DFT results

| Compound | Space group | Case | Functional | Remark | Result |
|---|---|---|---|---|---|
| monoclinic In3GaPSb3 | Pm | +1.5% shear, axes [001] and [010] | r2SCAN meta-GGA | - | lowest zone-center optical phonon frequency (negative if imaginary) 30.95 cm⁻¹ |
| orthorhombic Hf6CuAg5 | Cmm2 | - | HSE06 hybrid DFT | - | volume per atom 19.2 A^3/atom |
| cubic NbVMo2 | Fm-3m | - | MACE-MPA-0 (machine-learned potential) | - | lowest zone-center optical phonon frequency (negative if imaginary) 195.0 cm⁻¹ |
| monoclinic ZrNbSe2Te2 | P2/m | - | HSE06+D3(BJ) | - | volume per atom 23.5 A^3/atom |
| monoclinic BiAlTe3 | P21/m | - | HSE06 hybrid DFT | - | calculated VBM–CBM gap 0.73 eV |
| monoclinic Rb2H2Te | C2/c | - | DD-RSH-CAM | - | calculated VBM–CBM gap 5.05 eV |
| monoclinic Al2Se5 | C2/m | -1% [010] uniaxial strain | DD-r2SCANH | - | calculated VBM–CBM gap 2.33 eV |
| cubic Cu3NiAl8 | Pm-3m | - | PET-OMat-S (machine-learned potential) | - | ΔEf -0.26 eV atom⁻¹ |
| rhombohedral vanadium aluminium carbide (V2AlC) | R-3m | constrained to the Ti2AlC lattice | WC | - | near-Fermi-level density of states (DOS, window half-width ≈ 0.2 eV) 0.884 states/eV per atom; average electron speed at the Fermi level 2.391 10⁵ m/s |
| trigonal K2CoO2F | P-3m1 | - | HSE06 hybrid DFT | - | calculated VBM–CBM gap 4.00 eV |
| trigonal Cd2SeTe | P3m1 | - | r2SCAN meta-GGA | - | a-axis lattice constant 4.490 Å; unit cell dimension c 21.98 Å; volumetric mass density 5.600 g/cc; mean nearest-neighbour distance 2.723 Å |
| CsRbLi4AsP | Pmm2 | - | DFT-LDA | - | ΔEf -0.65 eV atom⁻¹ |
| orthorhombic TiPd3Au2 | Cmmm | - | SevenNet-l3i5 (machine-learned potential) | - | Voigt–Reuss–Hill shear modulus 38.39 GPa; VRH-averaged elastic modulus E 105.4 GPa; Voigt-Reuss-Hill Poisson ratio ν_VRH 0.373; speed of sound (longitudinal, polycrystalline) 3.814 km s⁻¹; transverse sound velocity vt of the polycrystalline aggregate 1.718 km s⁻¹; Debye temperature from elastic wave velocities 228.0 K |
| trigonal Zn8SeTe7 | P3m1 | under biaxial strain of -3% in the (10-10) plane | DFT (PBEsol) | without LO-TO splitting | maximum zone-center phonon frequency (no LO-TO splitting) 235 cm⁻¹ |
| C15 TaV2 | - | - | rMS-RPBEl | - | near-Fermi-level density of states (DOS, window half-width ≈ 0.2 eV) 1.530 states/eV per atom |
| orthorhombic Ga3P2As | C222 | - | HSE06 hybrid DFT | - | a-axis lattice constant 5.536 Å; b-axis lattice constant 16.61 Å; unit cell dimension c 5.537 Å; volumetric mass density 4.516 g/cc; mean nearest-neighbour distance 2.385 Å; average nearest-neighbor distance around Ga (CN = 4) 2.398 Å |